Calculated properties

[r²SCAN+rVV10] As2Br2NiZn2 (space group No. 164): volume = 21.9 Å³/atom
[r²SCAN] Ba2Ag2WTe5 (space group P1): volume = 31.5 Å³/atom
[r²SCAN+rVV10] S17Se13W9 (space group No. 1): energy of formation = -0.59 eV/atom
[rev-vdW-DF2] PdGeS3 (space group Pnnm): volume = 22.5 Å³/atom
[r²SCAN] Co2NiPt (space group P4/mmm): bulk modulus = 224 GPa
[r²SCAN] zirconyl carbonate (ZrO(CO3)) (space group No. 14): volume = 12.0 Å³/atom
[r²SCAN] Co3Hf (space group No. 166): self-consistent anisotropy field in r2SCAN = 4.9 T, self-consistent magnetic hardness κ in r2SCAN = 1.73, self-consistent bound on the energy product in r2SCAN = 134 kJ/m³, magnetisation μ0M in r2SCAN = 0.82 T
[r²SCAN+U] LiNbO3-type nickel titanate: theoretical least direct gap = 3.11 eV
[r²SCAN+rVV10] O7RuTeTi (space group No. 20): density = 6.03 g/cm³, cohesive energy = 5.18 eV/atom
[r²SCAN+U] CeCl6FeIn (space group No. 102): density = 3.24 g/cm³, energy above competing phases = 98 meV/atom
[r²SCAN+rVV10] NiTe6V6 (space group No. 189): net moment = 0.00 μB/atom
[PBEsol] La2FeRh4B4 (space group Fmmm): shear modulus = 101 GPa, Young's modulus = 258 GPa
[HSE06] thorium ditelluride (ThTe2) (space group No. 85): theoretical band gap = 0.89 eV
[r²SCAN] (331) C15 LaNi2 surface, spin-restricted (remark: perhaps lowered by a distortion): surface energy = 1.07 J/m2
[r²SCAN+rVV10] CsBa2Au2Bi (space group P-3m1), (0001) surface: ionization energy = 1.67 eV
[r²SCAN+U+rVV10] I5VY (space group No. 13): volume = 37.9 Å³/atom